Simulation summary

## thermal ALD of Ru on Ru(0001) using Ru(CH2CHCHCH2)(CO)3 and NH3, doses: 10 Pa for 2 s then 100 Pa for 10 s, with 5 s purges
a mean-field microkinetic model on optB88-vdW//rev-vdW-DF2 (worse than guessing on published processes) results
remark: this model missed its lab check; the precursor already loosens a ligand as it lands; the model has no sink for the precursor's carbon, so any that stays limits growth; no growth of Ru, with solid C favoured; that may be false, as this functional puts deposition too far uphill
net Ru deposition per ALD cycle at 100 °C: 0.00 atoms/nm²
net Ru deposition per ALD cycle at 200 °C: 0.00 atoms/nm²
net Ru deposition per ALD cycle at 300 °C: 0.00 atoms/nm²